## Pt3PdSi4 (platinum palladium silicide) [No. 6], -2.4% biaxial (001) strain at constant perpendicular cell length
PBE results
density of states N(E) averaged over approximately EF ± 0.2 eV: 0.238 states/eV per atom
average in-plane stress (tensile positive): -10.15 GPa